[r2SCAN on r2SCAN+rVV10 geometries] bare amorphous Al2O3, intact adsorbed CO, coverage 0.90 per nm² (remark: one small patch, and a learned potential made the glass): adsorption-induced vacuum level shift ΔE_vac (relative to the surface without adsorbate) = -0.52 eV
[r2SCAN on r2SCAN+rVV10 geometries] surface-fluorinated (-111)-oriented monoclinic HfO₂ (fluorine areal density 18.3 nm⁻²), intact adsorbed NMe3, adsorbed at a surface density of 0.76 × 10¹⁴ per cm² (remark: the surface is metastable, as it has a lower form; a bond of the surface opens): adsorption-induced vacuum level shift ΔE_vac (relative to the surface without adsorbate) = -0.94 eV